We ran optB88-vdW on the neutral Cr vacancy in chromium triiodide (CrI3) (P-31m) (supercell of 24 atoms, under chromium-rich conditions) (remark: doubtful: it includes the strain energy of another functional's geometry) and found that its energy of formation is 2.7 eV.

We ran DFT-PBEsol on the neutral N vacancy (site 2 of 2) in ordered Hf2.5Ti0.5CN2 (P-3m1) (36-atom supercell, elemental reference states) and found that its energy of formation is 3.4 eV.

We ran r2SCAN+SOC on the neutral Nb vacancy in CuPtNb (P-6m2) (36-atom supercell, elemental reference states) (remark: doubtful) and found that its energy of formation is 3.3 eV.

When the neutral Mn vacancy in CoIr2Mn (P4/mmm) (32-atom supercell, elemental reference states) is calculated with DFT-r2SCAN, the energy of formation is 3.0 eV.

We ran DFT-r2SCAN on the neutral C vacancy in SnZnNb4C2 (P-6m2) (32-atom supercell, elemental reference states) and found that its energy of formation is 2.7 eV.

When the neutral S vacancy (site 1 of 4) in MoTaTi2S8 (Imm2) (24-atom supercell, elemental reference states) is calculated with MACE-MPA-0 (machine-learned potential) (remark: doubtful: it includes the strain energy of another functional's geometry), the energy of formation is 2.6 eV.

When a neutral native Te interstitial in ordered ScTe0.5Se0.5 (R-3m) (28-atom supercell, elemental reference states) is calculated with DFT-r2SCAN, the energy of formation is 3.8 eV.

We ran DFT-PBEsol on a neutral Li vacancy (site 2 of 6) in Li6CuB4O10 (P1) (42-atom cell, from the pure elements) and found that its energy of formation is 2.6 eV.

We ran DFT-HSE06 on neutral Ga on the La site (8-fold site) in Ga4YLa3 (P4/mmm) (32-atom supercell, elemental reference states) (remark: doubtful: it includes the strain energy of another functional's geometry) and found that its energy of formation is 1.4 eV.

When a neutral Ag vacancy (next to 8 Ag and 4 Cu) in Ag4Cu (I4/mmm) (25-atom cell, Cu-rich) is calculated with DFT-r2SCAN, the energy of formation is 1.1 eV.

When the neutral Pd vacancy in CuPd2Fe (P4/mmm) (32-atom supercell, elemental reference states) is calculated with MACE-MPA-0 (machine-learned potential), the energy of formation is 1.6 eV.

When the neutral Ti vacancy in Al9TaTi2 (Fmmm) (36-atom supercell, elemental reference states) is calculated with DFT-r2SCAN, the energy of formation is 2.5 eV.

We ran DFT-HSE06 on the neutral In vacancy (site 3 of 5) in In12MgCa3 (P4/mmm) (32-atom supercell, elemental reference states) (remark: doubtful: it includes the strain energy of another functional's geometry) and found that its energy of formation is 0.6 eV.

When the neutral Co vacancy in a sheet of PtCoSe4 (36-atom supercell, elemental reference states) is calculated with N12, the energy of formation is 2.0 eV.

When a neutral Ba vacancy in BaSi (Pnma) (32-atom cell, Si-rich) is calculated with DFT-PBEsol, the energy of formation is 1.2 eV.

When a neutral interstitial Cu atom in Sc3LaO6 (R3) (40-atom supercell, elemental reference states) is calculated with DFT-HSE06, the energy of formation is 4.6 eV.

We ran DFT-HSE06 on neutral Nb on the Mo site (site 2 of 2) in a sheet of Mo2NbSe6 (27-atom supercell, elemental reference states) (remark: doubtful: it includes the strain energy of another functional's geometry) and found that its energy of formation is -0.6 eV.

We ran DFT-HSE06 on a neutral Mg-on-Zn antisite in Mg2Cd2ZnTe5 (Cm) (40-atom cell, from the pure elements) (remark: doubtful: it includes the strain energy of another functional's geometry) and found that its energy of formation is -0.9 eV.

We ran PET-OMAD-S (machine-learned potential) on neutral Mo on the W site in Mo2WNb (P4/mmm) (32-atom supercell, elemental reference states) and found that its energy of formation is 0.0 eV.

When the neutral Ga vacancy (site 2 of 2) in ordered Ga0.75Al0.25N (I-42m) (32-atom supercell, elemental reference states) is calculated with DFT-PBEsol, the energy of formation is 7.2 eV.

We ran r2SCAN+rVV10 on a neutral native S interstitial in ReVW2S8 (Pmm2) (24-atom supercell, elemental reference states) (remark: doubtful: it includes the strain energy of another functional's geometry) and found that its energy of formation is 2.6 eV.

When the neutral Al vacancy (site 1 of 2) in ordered In0.75Al0.25N (Pm) (32-atom supercell, elemental reference states) is calculated with DFT-r2SCAN, the energy of formation is 8.9 eV.

We ran DFT (LDA) on a neutral Sn vacancy (site 2 of 2) in GeSiCSn (Pm) (32-atom cell, from the pure elements) (remark: doubtful: it includes the strain energy of another functional's geometry) and found that its energy of formation is 0.9 eV.

We ran SOGGA on a neutral native As interstitial in Al3Ga2InAs6 (Pmm2) (24-atom supercell, elemental reference states) and found that its energy of formation is 2.6 eV.

When the neutral Y vacancy (next to 5 Al, 6 Y and 4 Zn) in Al3Zn2Y3 (Cmcm) (48-atom supercell, elemental reference states) is calculated with DFT-r2SCAN, the energy of formation is 2.7 eV.

We ran PET-OMat-S (machine-learned potential) on the neutral Hf vacancy in Ni4Hf3Si2 (P31m) (27-atom supercell, elemental reference states) and found that its energy of formation is 3.5 eV.

When a neutral O interstitial in W3MoSi8 (Cmmm) (24-atom cell, from the pure elements) is calculated with LAK (remark: doubtful: it includes the strain energy of another functional's geometry), the energy of formation is 1.9 eV.

When neutral Zr on the Mo site (site 1 of 3) in Mo3TiZr2N6 (P312) (36-atom supercell, elemental reference states) is calculated with DFT-PBEsol, the energy of formation is -1.7 eV.

We ran DFT (LDA) on the neutral Nb vacancy (site 2 of 3) in NbTiO4 (Cm) (36-atom supercell, elemental reference states) (remark: doubtful: it includes the strain energy of another functional's geometry) and found that its energy of formation is 3.2 eV.

When neutral Al on the Ag site (next to 4 Ag and 6 Al) in Al7Ag5Y (C2) (26-atom supercell, elemental reference states) is calculated with MACE-MPA-0 (machine-learned potential), the energy of formation is 0.2 eV.

When the neutral Ni vacancy (site 1 of 4) in Ni8LaCa3 (R3m) (36-atom supercell, elemental reference states) is calculated with DFT-r2SCAN, the energy of formation is 1.3 eV.

When neutral Pt on the Sc site in Al2Pt3Sc (P63/mmc) (48-atom supercell, elemental reference states) is calculated with r2SCAN+rVV10 (remark: doubtful), the energy of formation is 3.4 eV.